Simulation summary

GW (G0W0 from r²SCAN) predicts that rhombohedral LiScO₂ in R3̄m, rhombohedral has a calculated bandgap of 6.6 eV.
r2SCAN meta-GGA gives orthorhombic NaCo₂S₂ in Pnma, orthorhombic a V/N of 16 Å^3/atom.
r2SCAN meta-GGA predicts that hexagonal Sc₂ZrTlP₂S₂(0001) surface in P6₃/mmc, hexagonal has a non-dissociative H₂ adsorption energy with the r2SCAN functional of -0.06 eV.
r2SCAN meta-GGA predicts that the (111) surface of LaYO3 in Ibca has a specific surface energy of 0.8 J/m2.
r²SCAN+rVV10 gives rhombohedral ordered Mg₀.₅Hg₀.₅Se in R3̄m, rhombohedral a calculated bandgap of 1.2 eV.
r2SCAN meta-GGA predicts that rhombohedral TiMnNi₄Cu₃Al₅(112̄0) surface in R3m, rhombohedral (remark: on (11−20), N next to Cu and Ti, H to Ni and Ti) has an energy of dissociatively adsorbed NH₃ with adjacent fragments, using the r²SCAN functional of -1.40 eV.
r2SCAN meta-GGA predicts that the (311) surface of Mg8Zn3GaSe12 in Cm has a specific surface energy of 0.5 J/m2.
HSE06 hybrid DFT predicts that orthorhombic K₂C₂O₄ in Pbam, orthorhombic has a calculated direct gap E_g^dir of 4.38 eV.